Computed values

[PBE0-D3(BJ)/SMD//B3LYP-D4] zinc–oxygen bond breaking in Zn(OH)(H₂O)₂–OZn(OH)(H₂O)₂ on reaction with H₂SO₄ in water (cluster model of an oxide of indium, gallium, zinc or tin, for example IGZO or ITO), 3 further explicit waters, etchant at 1 mol/L, its parts already together, a path on which the metal first binds the new group (remark: this method missed its lab check; the metal has fewer neighbors than in many solids, so may react far more easily than its film; the metal may hold too few waters; ωB97M-V's barriers on metals are below measured ones; forms with a further bridge, which can be much lower, were left out): Gibbs energy barrier at 25 °C (largest rise from the reactants or any minimum reached first) = 26.0 kJ/mol, log10 of the Eyring rate per bond in s⁻¹ (25 °C, 1 mol/L of preassociated etchant) = 8.2